Calculated properties

According to RPBE//rev-vdW-DF2, the reaction MoO2* → MoO* + O* on Mo(321) (remark: this method puts whole depositions too far uphill) has a ΔE_r (each adsorbed species calculated separately) of 0.03 eV.
According to rev-vdW-DF2 on r2SCAN+rVV10 geometries, the reaction Si-F + H2O → Si-OH + HF of one molecule with one Si-F bond in fluorosilicate glass (SiOF) with 7 atomic percent fluorine (model composition Si36F8O68) (at one 1.58 Å Si–F bond selected for a low product energy, attacked Si coordinated by 1 F and 3 O, leaving F by 1 Si) (remark: the same calculation in r2SCAN+rVV10 missed its lab check on reaction energies; the glass is a bond-switching model) has a ΔE_r (free gas + empty glass → reacted glass + free gaseous byproduct, < 0 if favorable) of 0.21 eV.